First-principles data

With LAK, we obtain for trigonal RbSnP (P3m1) a mean electron effective mass of 0.16 m_e.

With r²SCAN, we obtain for tetragonal ordered KNaS0.5Se0.5 (P4mm) a mean electron effective mass of 0.29 m_e.

Calculations on monoclinic MgSnP2O8 (C2/m) with r²SCAN yield a mean electron effective mass of 0.56 m_e.

With r²SCAN, we obtain for tetragonal YGe2TaO8 (I-4) a mean electron effective mass of 1.66 m_e.

Calculations on rhombohedral CaCd2Zn2S5 (R3m) with DFT-LDA yield a mean electron effective mass of 0.15 m_e.

Calculations on BeAg2I2Br2 (Fmm2) with DFT-LDA yield a mean electron effective mass of 0.25 m_e.

With HLE17, we obtain for trigonal InGaAl4Sb6 (P3m1) a mean electron effective mass of 0.05 m_e.

Calculations on trigonal K3InNb2O8 (P-3m1) with r²SCAN+D3(BJ)-ATM yield a mean electron effective mass of 1.02 m_e.

With r²SCAN, we obtain for monoclinic ordered NaIn2I1.5Cl1.5 (C2) (remark: doubtful) a mean electron effective mass of 0.43 m_e.

With GGA-PBEsol, we obtain for rhombohedral K2BaMo2O8 (R-3m) a mean electron effective mass of 2.40 m_e.

With r²SCAN, we obtain for SnHfSi2O8 (Cmmm) a mean electron effective mass of 0.41 m_e.

Calculations on rhombohedral YInS2 (R-3m) with r²SCAN yield a mean electron effective mass of 1.06 m_e.

With GGA-PBEsol, we obtain for triclinic LiCuInAlTe2S2 (P1) a mean electron effective mass of 0.18 m_e.

Calculations on monoclinic PbHgBr2I2 (C2/m) with HSE06+D3(BJ) (remark: doubtful) yield a mean electron effective mass of 0.27 m_e.

With HISS, we obtain for tetragonal ordered CuSn0.5Si0.5S2 (I-42m) a mean electron effective mass of 0.54 m_e.

Calculations on tetragonal Li2TlGaS4 (I-4) with r²SCAN yield a mean electron effective mass of 0.38 m_e.

With MS0, we obtain for Ga5AlSb5As (P3m1) (remark: doubtful: the gap is so narrow that the bands may be inverted) a mean electron effective mass of 0.05 m_e.

With M11-L, we obtain for rhombohedral Ca3Zn3BiP2H3 (R3) a mean electron effective mass of 0.53 m_e.

Calculations on rhombohedral Ge4MgSSe4 (R3m) with HISS (remark: doubtful: it relaxed to a cell whose proportions differ from the given one's by over 8%) yield a mean electron effective mass of 0.30 m_e.

With HSE, we obtain for Al4InNPAs3 (Cm) a mean electron effective mass of 0.17 m_e.

Calculations on KBaBiI6 (P312) with WC (remark: doubtful) yield a mean electron effective mass of 1.08 m_e.

Calculations on monoclinic Cs4H4TeSSe2 (Cm) with HSE (remark: doubtful: it relaxed to a cell whose proportions differ from the given one's by over 8%) yield a mean electron effective mass of 0.39 m_e.

Calculations on tetragonal AgAl3As2Te2 (P-4m2) with GGA-PBEsol yield a mean electron effective mass of 0.38 m_e.

Calculations on rhombohedral CsFeF6 (R-3m) with HSE yield a mean electron effective mass of 3.13 m_e.

Calculations on tetragonal PbGe2Si5 (I-42m) with MN15-L yield a mean electron effective mass of 0.24 m_e.

Calculations on Na4H2O2BrCl (Pm) with r²SCAN yield a mean electron effective mass of 0.41 m_e.

With r²SCAN, we obtain for tetragonal Ba4H4AtCl3 (I4mm) a mean electron effective mass of 0.57 m_e.

With r²SCAN, we obtain for monoclinic LaPbS2Cl (P2_1/m) a mean electron effective mass of 0.59 m_e.

With r²SCAN, we obtain for orthorhombic Ga3AlBP5 (Imm2) a mean electron effective mass of 0.39 m_e.

With r²SCAN, we obtain for YInCO (P63mc) a mean electron effective mass of 0.29 m_e.

Calculations on monoclinic Hf2SnS6 (C2/m) with mBEEF yield a mean electron effective mass of 0.64 m_e.

With r²SCAN, we obtain for tetragonal Be2ZnSe2Te (I-4m2) a mean electron effective mass of 0.39 m_e.